DFT results

- otherwise H-saturated Si(110), reaction Cl* + H* → HCl(g) (recombinative desorption) at two bonded surface atoms (Si-Cl and Si-H), 1.25 nm² cell: transition-state theory on HSE06-D3(BJ)//r²SCAN+rVV10 (remark: r2SCAN+rVV10 missed its lab check on barriers; the products lie above the transition state) common logarithm of the reaction rate constant over the barrier (s⁻¹) at T = 400 °C -6.6, common logarithm of the reaction rate constant over the barrier (s⁻¹) at T = 600 °C -1.9, common logarithm of the reaction rate constant over the barrier (s⁻¹) at T = 800 °C 1.1, common logarithm of the reaction rate constant over the barrier (s⁻¹) at T = 1000 °C 3.1
- α-cristobalite SiO2(101) with 4.9 Q3 silanols per nm², etch step (*O)3Si(OH) + HF(g) + HF(g) → (*O)3SiF + HF(g) + H2O(g) (HF replacing OH, with a second HF as the proton's relay), 1.63 nm² cell: transition-state theory on ωB97M-V//r²SCAN+rVV10 with a CCSD(T) cluster correction (remark: r2SCAN+rVV10 missed its lab check on barriers; the products lie above the transition state) log10(k/s⁻¹) from the adsorbed state at 25 °C -4.0, log10(k/s⁻¹) from the adsorbed state at 250 °C 2.6, log10(k/s⁻¹) from the adsorbed state at 600 °C 6.1